DFT results

- the aqueous cleavage of the P-O bond of [PH(O)2-OCH2CH3]⁻ by OH⁻, 3 further explicit waters, etchant at 1 mol/L, associative path: r2SCAN-D4/SMD//B3LYP-D4 (remark: this method missed its lab check; in ωB97M-V/SMD it lies below a neighboring minimum, so is no barrier from that side; continuum solvation is poor at so high a charge) Gibbs energy of the first transition state relative to the separated reactants (P-O forms, 25 °C) 111.6 kJ/mol, Gibbs energy of the second transition state relative to the separated reactants (P-O breaks and H transfer, 25 °C) 110.4 kJ/mol
- Ge-Ge bond oxidation by HO2⁻ in water (Ge cluster model GeH(GeH3)F-GeH3), microsolvated by 3 additional H2O, c(etchant) = 1 mol/L, oxidation in multiple steps: PBE0-D3(BJ)/SMD//B3LYP-D4 (remark: this method missed its lab check; no saddle was found, so a constrained structure stands in for it; in ωB97M-V/SMD it lies below a neighboring minimum, so is no barrier from that side) Gibbs energy of the first transition state relative to the separated reactants (Ge-O forms, 25 °C) 18.9 kJ/mol
- aqueous oxidation of the Si-H bond of Si(SiH3)(PH2)(OH)-H (a cluster model of silicon with phosphorus) by H2O2, microsolvated by 3 additional H2O, c(etchant) = 1 mol/L, oxidation in multiple steps: r2SCAN-D4/SMD//B3LYP-D4 (remark: this method missed its lab check; in ωB97M-V/SMD it lies below a neighboring minimum, so is no barrier from that side) Gibbs energy of the first transition state relative to the separated reactants (Si-O forms and H transfer, 25 °C) 56.8 kJ/mol
- the aqueous cleavage of the W-O bond of WO2(OH)-OWO2OH (a cluster model of WO3) by HO2⁻ (keeping its O-O bond), 3 further explicit waters, etchant at 1 mol/L, a path on which the metal first binds the new group: LC-ωPBE-D3(BJ)/SMD//B3LYP-D4 (remark: this method missed its lab check; the vibrations don't confirm a saddle; includes the metal's uptake of water; the metal may hold too few waters; forms with a further bridge, which can be much lower, were left out) Gibbs energy of the first transition state relative to the separated reactants (W-O forms, 25 °C) -74.3 kJ/mol
- aqueous oxidation of the Si-H bond of Si(OSiH3)(SiH3)2-H (a cluster model of silicon's native oxide) by HO2⁻, microsolvated by 3 additional H2O, c(etchant) = 1 mol/L, oxidation in multiple steps: r2SCAN-D4/SMD//B3LYP-D4 (remark: this method missed its lab check; no saddle was found, so a constrained structure stands in for it) Gibbs energy of the first transition state relative to the separated reactants (Si-O forms, 25 °C) 22.7 kJ/mol
- aqueous-phase Ge–H bond breaking induced by HF2⁻ in the Ge(SiH3)F2–H cluster representing SiGe, extra explicit waters: 3, etchant: 1 M, mechanism: associative: r2SCAN-D4/SMD//B3LYP-D4 (remark: this method missed its lab check; no saddle was found, so a constrained structure stands in for it) Gibbs energy of the first transition state relative to the separated reactants (Ge-F forms, 25 °C) 12.6 kJ/mol
- the aqueous oxidation of the Si-Ge bond of SiH(OH)2-GeH3 (a cluster model of SiGe) by H2O2, 3 further explicit waters, etchant at 1 mol/L, multistep oxidation: r2SCAN-D4/SMD//B3LYP-D4 (remark: this method missed its lab check; in ωB97M-V/SMD it lies below a neighboring minimum, so is no barrier from that side) Gibbs energy of the first transition state relative to the separated reactants (Si-O forms and H transfer, 25 °C) 59.0 kJ/mol, Gibbs energy of the second transition state relative to the separated reactants (2 H transfers, 25 °C) 52.7 kJ/mol
- the aqueous cleavage of the W-O bond of WO2(OH)-OWO2OH (a cluster model of WO3) by HF2⁻, 3 further explicit waters, etchant at 1 mol/L, a path on which the metal first binds the new group: r2SCAN-D4/SMD//B3LYP-D4 (remark: this method missed its lab check; in ωB97M-V/SMD it lies below a neighboring minimum, so is no barrier from that side; includes the metal's uptake of water; the metal may hold too few waters; forms with a further bridge, which can be much lower, were left out) Gibbs energy of the first transition state relative to the separated reactants (W-F forms, 25 °C) -46.6 kJ/mol, Gibbs energy of the third transition state relative to the separated reactants (W-O breaks, 25 °C) -57.7 kJ/mol
- aqueous cleavage of the Si-O bond of SiF2-O in the ring SiF2O(SiH2O)3 (a cluster model of SiO2) by F⁻, extra explicit waters: 3, etchant: 1 M, mechanism: associative: r2SCAN-D4/SMD//B3LYP-D4 (remark: this method missed its lab check; in ωB97M-V/SMD it lies below a neighboring minimum, so is no barrier from that side) Gibbs energy of the first transition state relative to the separated reactants (Si-F forms, 25 °C) 12.4 kJ/mol
- aqueous Si–N bond cleavage in SiF3-N(SiH3)2 (Si3N4 cluster model) by H2O with the assistance of NH3, extra explicit waters: 3, etchant: 1 M, mechanism: associative: ωB97M-V/C-PCM//B3LYP-D4 (remark: this method missed its lab check; no saddle was found, so a constrained structure stands in for it) Gibbs energy of the first transition state relative to the separated reactants (Si-O forms, 25 °C) 37.3 kJ/mol
- the aqueous oxidation of the Ge-Ge bond of Ge(GeH3)3-GeH3 (a cluster model of germanium) by HO2⁻, 3 further explicit waters, etchant at 1 mol/L, multistep oxidation: r2SCAN-D4/SMD//B3LYP-D4 (remark: this method missed its lab check; no saddle was found, so a constrained structure stands in for it) Gibbs energy of the first transition state relative to the separated reactants (Ge-O forms and Ge-Ge breaks, 25 °C) 76.4 kJ/mol
- aqueous cleavage of the Si-H bond of Si(SiH3)(CH3)(OH)-H (a cluster model of silicon with carbon) by water, model with 3 extra explicit waters, reacting associatively in pure water: PBE0-D3(BJ)/SMD//B3LYP-D4 (remark: this method missed its lab check; in ωB97M-V/SMD it lies below a neighboring minimum, so is no barrier from that side) Gibbs energy of the first transition state relative to the separated reactants (Si-O forms and H transfer, 25 °C) 99.9 kJ/mol